First-principles data

## CH3CH2OH(ads) → CH3CH2O(ads) + H(ads) on Ru(0001) with 2.9 nm⁻² of preadsorbed trimethylenemethane, 1.02 nm² cell, tmm: trimethylenemethane
r²SCAN+rVV10//rev-vdW-DF2 results
remark: the same calculation in rev-vdW-DF2 missed its lab check on clean surfaces' barriers; it binds differently on the clean surface
transition-state destabilization relative to the clean surface, both energies referenced to the gas (positive = less stable): 0.52 eV

## amorphous Ga-Zn oxide (Ga:Zn = 5:1), O atom (bonded to 2 Ga and 1 Zn; 2.68 Å from the defect) at interstitial H (charge +1; as a hydroxyl; nearest metals Ga at 2.5 Å, Ga at 2.6 Å, Ga at 3.1 Å, Ga at 3.4 Å and Ga at 3.5 Å)
DFT (r2SCAN) results
remark: such values missed their lab check; a learned potential made the glass
electric quadrupole coupling constant C_Q of the O-17 nucleus: 4.63 MHz
EFG asymmetry parameter η: 0.78

## Ba-doped, O-deficient tetragonal Hf0.25Zr0.75O2 (P42/nmc) with Ba on 3.12% of cation sites and compensating vacancies on 1.56% of O sites, zero stress, one Zr24Hf7BaO63 special quasirandom structure (SQS)
DFT-PBEsol results
remark: the same calculation in r2SCAN+rVV10 missed its lab check
ΔE relative to the polar Pca2_1 phase: 26.2 meV per formula unit

## indium zinc oxide (amorphous, 5 In per 1 Zn), O atom (bonded to 3 In and 1 Zn at 2.01 to 2.24 Å), defect-free, melt-quenched sample 4
HSE06 on r²SCAN geometries results
remark: such values missed their lab check; a learned potential made the glass
electric quadrupole coupling constant C_Q of the O-17 nucleus: 2.71 MHz

## (100)-oriented TiN with 5.6 × 10¹⁴ hydrogen atoms/cm² added to its bare surface, recoil ejection of NH2 from the surface, NH2 with 2 N-Ti bonds to the surface given a translational kick straight out along the normal, its N starting 0.71 Å under the highest atom, in a 0.71 nm² cell at 0 K
RPBE on r²SCAN geometries results
remark: not checked against measurements
unrelaxed binding energy of NH2 (cost of removal as a neutral unit, all atoms fixed): 3.51 eV

## Rh(100) with adsorbed CHCCHCO
detailed balance with unit sticking on optB88-vdW//rev-vdW-DF2 results
remark: the same calculation in rev-vdW-DF2 missed its lab check on binding energies
log10 of the rate constant for desorption in s⁻¹ at 200 °C: -26.5
log10 of the rate constant for desorption in s⁻¹ at 300 °C: -18.5
log10 of the rate constant for desorption in s⁻¹ at 400 °C: -12.9

## zinc-blende cadmium telluride (space group F-43m, No. 216), migration of the B interstitial, path: the lowest for long-range travel, charge +3
hybrid DFT (HSE06) results
remark: not checked against measurements
activation energy for migration: 1.28 eV
volume of migration, defined as +∂Em/∂p: -21.4 Å^3
strain derivative of the migration barrier for biaxial strain in the (001) plane (tensile positive), minimum over orientations: 26 meV/%
strain derivative of the migration barrier for biaxial strain in the (001) plane (tensile positive), maximum over orientations: 42 meV/%
minimum strain derivative of the migration barrier over orientations, uniaxial stress along [110] (tensile strain positive): -11 meV/%
upper limit over orientations of the slope of hopping barrier versus tensile strain, uniaxial loading along [110]: 37 meV/%

## gallium zinc oxide (amorphous, 1 Ga per 5 Zn), Zn atom (bonded to 3 O and 1 H; to 5 O without the defect; 1.68 Å from the defect) at an O vacancy holding two H (charge 0; as two H on metals; the missing O was bonded to 2 Ga and 1 Zn; nearest metals Ga at 1.8 Å, Zn at 2.0 Å, Ga at 2.8 Å, Zn at 3.2 Å and Zn at 3.3 Å)
LAK on r²SCAN geometries results
remark: such values missed their lab check; a learned potential made the glass; includes a lasting rearrangement of the glass; the sign means little, as η is near 1
⁶⁷Zn quadrupole coupling C_Q (eQV_zz/h): -14.2 MHz

## nickel monosilicide (NiSi) (space group Pnma, No. 62), Ir_i center
PBEsol on r²SCAN geometries results
remark: not checked against measurements; it pushes an atom of Ni off its site
Ir defect formation energy (reference: elemental bulk Ir): 0.45 eV

## reaction RhCl(CO)2* → RhCl(CO)* + CO* on Si-terminated MnP-type RhSi(011) (axes b < a < c) precovered with 20.2 Rh per nm², 1.58 nm² of surface per periodic cell
r²SCAN+rVV10//rev-vdW-DF2 results
remark: the same calculation in rev-vdW-DF2 missed its lab check on clean surfaces' barriers; the surface itself rearranges; an adsorbed state may be short-lived; it may split as it lands
Ea from the adsorbed reactant: 0.18 eV

## lone Mn ad-atom on Pt(111), no chemical reaction with the support
DFT-PBEsol results
remark: the same calculation in r2SCAN+rVV10 missed its lab check
Eb = E_slab + E_atom − E_slab+atom: 4.36 eV

## monoclinic zirconia (space group P21/c, No. 14), nearest-neighbor Nb_Zr–Sc_Zr pair, charge -1, spin 1/2, about C1 symmetry, nucleus: O with 1 Nb at 2.04 Å and 2 Zr at 2.05 to 2.18 Å, 2.04 Å from the atom with the most spin
PBEsol on HSE06 geometries results
¹⁷O hyperfine coupling (Axx + Ayy + Azz)/3: 3.26 MHz
anisotropic part b of the ¹⁷O hyperfine interaction (A∥ = a_iso + 2b): -2.69 MHz
¹⁷O CQ: -1.16 MHz
Voronoi spin population of the atom: 0.027 electrons

## InGaZnO4 (R3m) with P on 11.1% of the Zn sites (1.4×10²¹ cm⁻³), crystal with Ga and Zn in separate layers, periodic array of neutral dopants, at the undoped r2SCAN lattice, site symmetry m, no spin-orbit coupling
LAK on r²SCAN geometries results
remark: not checked against measurements; the host is distorted throughout the cell; another form is close in energy, and other methods may prefer it
ΔEC on doping (host-core aligned): 0.292 eV
Bloch character retained by the conduction band edge: 66 %
phosphorus character of the conduction band edge: 10 %

## the aqueous cleavage of the Si-N bond of Si(OSiH3)(NH2)2-NHSiH3 (a cluster model of silicon oxynitride) by OH⁻ with N(CH3)4⁺, 3 further explicit waters, etchant at 1 mol/L, its parts already together, associative path
PBE0-D3(BJ)/SMD//B3LYP-D4 results
remark: this method missed its lab check; the change with temperature is unreliable; probably overstates the barrier, as another protonated group would leave first; ωB97M-V's Si-N barriers are far below those from measured etch rates
log10 of the Eyring rate constant per bond (s⁻¹) at 80 °C and 1 M preassociated etchant: 2.8

## alpha-tin monoxide, nearest-neighbor N_O–H_i pair, charge 0, C1 but nearly Cs symmetry, atom: the defect's H, with 1 N as neighbours
DFT (r2SCAN) results
maximum eigenvalue of the atom's 3×3 on-site Hessian block (all other atoms frozen): 37.7 eV/Å²
self-force constant along the middle principal axis with the rest of the lattice frozen: 3.70 eV/Å²
on-site force constant along the softest direction (all other atoms fixed): 1.11 eV/Å²
decrease in harmonic zero-point energy on replacing hydrogen with deuterium: 83 meV

## CH2CHCH* → CHCHCH* + H*, Al/Cu-terminated θ-CuAl2(101)
optB88-vdW//rev-vdW-DF2 results
remark: the same calculation in rev-vdW-DF2 missed its lab check; the surface itself rearranges
Ea from the adsorbed reactant: 1.24 eV

## hexagonal boron nitride, nearest-neighbor B_N–H_i pair, at the measured lattice, charge 0, Cs symmetry, atom: the defect's H, with 2 B as neighbours
DFT (r2SCAN) results
∠(B–H–B): 80 degrees

## non-crystalline In–Ga–Zn oxide with [In]:[Ga]:[Zn] = 1:4:1, Ga atom (bonded to 5 O; 2.42 Å from the defect) at interstitial H (charge +1; as a hydroxyl; nearest metals Ga at 2.4 Å, Zn at 2.5 Å, In at 2.6 Å, In at 2.8 Å and Zn at 3.4 Å)
HSE06 on r²SCAN geometries results
remark: such values missed their lab check; a learned potential made the glass
C_Q (e²qQ/h) of ⁷¹Ga: 18.4 MHz

## vapor-phase ligand metathesis of CoCl2 with SiH2I2 giving CoClI and SiH2ClI
r²SCAN-D4//ωB97X-D3(BJ) results
remark: not checked against measurements
ΔHr(T = 298 K): -30.5 kJ/mol

## 4H-SiC (space group P63mc), Al on Si's site next to a vacancy of Si, on the hexagonal site of Si and the quasi-cubic site of Si, net spin 3 μB at charge -2 and 2 μB at charge -3
DD-r²SCAN results
remark: the spin is unsure; the pair isn't bound at some charges; such values missed their lab check
relaxation energy in charge state -2, from the equilibrium geometry of charge state -3: 0.36 eV
Huang–Rhys factor S for relaxation in charge state -2 from the geometry of charge state -3: 5.3
energy of the effective phonon mode at charge -2, 1D configuration coordinate for the -2/-3 transition: 59 meV
relaxation energy in charge state -3, from the equilibrium geometry of charge state -2: 0.38 eV
Huang–Rhys factor S for relaxation in charge state -3 from the geometry of charge state -2: 5.3
energy of the effective phonon mode at charge -3, 1D configuration coordinate for the -2/-3 transition: 63 meV

## the gas-phase protolysis SiF4 + H2O2 → SiF3OOH + HF
PW6B95-D3(BJ)//ωB97X-D3(BJ) results
remark: the same calculation in ωB97M-V missed its lab check on activation energies
activation enthalpy at 298 K relative to the separated reactants on the singlet surface: 112.9 kJ/mol

## non-crystalline In–Ga–Zn oxide with [In]:[Ga]:[Zn] = 1:3:6, O atom (bonded to 1 Ga and 3 Zn; 3.16 Å from the defect) at an O vacancy (charge +2; the missing O was bonded to 2 Ga and 1 Zn; nearest metals Ga at 2.0 Å, Zn at 2.5 Å, Zn at 3.1 Å, Ga at 3.2 Å and Zn at 3.4 Å)
DFT (r2SCAN) results
remark: not checked against measurements; a learned potential made the glass; includes a lasting rearrangement of the glass; without the cell's charged background, about 0.2 eV higher per unit of positive charge; with the core hole its sign may differ
initial-state contribution to the O 1s binding energy shift from the average over O atoms in the defect-free film: 0.77 eV
initial-state O 1s core-level binding energy shift relative to the same atom in the defect-free structure: 0.38 eV

## gaseous InMe3(NCMe), name: (acetonitrile)trimethylindium
binary-encounter-Bethe (BEB) theory on G0W0 levels//ωB97X-D3(BJ) results
remark: this method missed its lab check
total electron-impact ionization cross section at the peak: 22.0 Å²

## non-crystalline In–Ga–Zn oxide with [In]:[Ga]:[Zn] = 2:3:1, O atom (bonded to 2 In and 1 Ga; 3.42 Å from the defect) at interstitial H (charge -1; as a hydroxyl; nearest metals Ga at 2.4 Å, Ga at 2.8 Å, Zn at 2.8 Å, In at 2.9 Å and In at 3.1 Å)
DFT (r2SCAN) results
remark: such values missed their lab check; a learned potential made the glass; it may ionize in a larger cell; metals trap two of the electrons, and in HSE06 such forms are almost never as stable as charge +1; includes a lasting rearrangement of the glass
electric quadrupole coupling constant C_Q of the O-17 nucleus: 4.94 MHz
EFG asymmetry parameter η: 0.77